DFT results

| Crystal | Case | Method | Remark | Result |
|---|---|---|---|---|
| chlorination of AlCl2* to AlCl3* by adsorbed scandocene chloride leaving Cp2Sc* on the Al/Sc-terminated (111) face of Al3Sc | - | RPBE//rev-vdW-DF2 | this method puts whole depositions too far uphill | reaction energy with each species adsorbed separately 0.68 eV |
| amorphous In-Zn mixed oxide with a molar In-to-Zn ratio of 5:1 | O atom (bonded to 4 In at 2.05 to 2.21 Å), defect-free quenched configuration #1 | r²SCAN with semicore states | such values missed their lab check; a learned potential made the glass | ¹⁷O C_Q -1.44 MHz |